Simulation summary

CuZn(110)/Hf-terminated SrHfO3(101) / r2SCAN+rVV10 / interface distance d_int 2.29 angstrom
Ti(0001) on MgO(001) (rock salt structure) / r2SCAN+rVV10 / interface distance d_int 2.18 angstrom
Ni(001)/HfSiO4(100) / r2SCAN+rVV10 / interface distance d_int 1.65 angstrom
Rh(111)/LaOBr(001) / r2SCAN+rVV10 / interface distance d_int 2.59 angstrom
Co(0001)/La-terminated La2SiO5(010) / r2SCAN+rVV10 / interface distance d_int 1.61 angstrom
Pt(111)/TeO2(101) / r2SCAN+rVV10 / interface distance d_int 2.11 angstrom
Cd(0001)/ZnF2(100) / r2SCAN+rVV10 / interface distance d_int 2.71 angstrom
Cu(111)/KCl(110) / r2SCAN+rVV10 / interface distance d_int 2.69 angstrom
Mo(110)/BeO(10−10) / r2SCAN+rVV10 / interface distance d_int 2.29 angstrom
Au(111)/corundum-structured Al2O3(01−12) / r2SCAN+rVV10 / interface distance d_int 2.36 angstrom
Ni(001)/SnO2(101) / r2SCAN+rVV10 / interface distance d_int 1.37 angstrom
Cu(111) on HfO2(111) (baddeleyite structure) / r2SCAN+rVV10 / interface distance d_int 1.64 angstrom